Calculated properties

At the rVV10 level, Sc2Ge2Se2S3 (P3m1, No. 156) (+1% biaxial strain in the (0001) plane) shows an atomic volume of 23 Å^3/atom.